| Formula | Space group | Theory | Remark | Transverse speed of sound in a polycrystal [km/s] | Elastic Debye temperature [K] |
|---|---|---|---|---|---|
| Sn4SeSTe2 | Pm | r2SCAN | - | 1.574 | 165.8 |
| Co2Ni5Pt3Cu6 | P1 | MACE-MPA-0 (machine-learned potential) | - | 2.492 | 359.2 |
| SnGaInZnN4 | Pm | PBEsol | - | 3.183 | 445.6 |
| Ag6AsPS6 | R3 | MACE-MPA-0 (machine-learned potential) | doubtful: it relaxed to a cell whose proportions differ from the given one's by over 8% | 1.325 | 157.8 |
| Hg2Cd2BeS5 | P1 | SevenNet-0 (machine-learned potential) | - | 1.818 | 212.3 |
| Ni3Ru3CuMo | Pmm2 | PET-OMat-S (machine-learned potential) | - | 2.908 | 414.2 |
| NbHf8C6 | C2/m | PET-OMAD-S (machine-learned potential) | - | 3.050 | 413.1 |
| Ga3Al3Ag8 | Pm | PET-MAD-S 1.6 (machine-learned potential) | - | 1.655 | 217.1 |
| Ca3Sn5 | Cmcm | PBEsol | - | 1.932 | 213.4 |
| Ag6Co2TiZr7 | I4mm | EAM (force field) | - | 2.052 | 258.3 |
| AlBi2ScO6 | P21/c | PBEsol | - | 3.091 | 451.5 |
| Zn4HgS2Te3 | Cm | PBEsol | - | 2.008 | 228.2 |
| Zn6Hg4SeSTe8 | Cm | Stillinger-Weber (force field) | - | 1.669 | 181.6 |
| AuAg3Ta6 | Amm2 | SevenNet-l3i5 (machine-learned potential) | - | 1.619 | 206.6 |
| Sc4SiGe3 | Cm | MACE-MPA-0 (machine-learned potential) | - | 3.778 | 465.9 |
| W7Ta | P-4m2 | PET-MAD-S 1.6 (machine-learned potential) | - | 2.546 | 332.3 |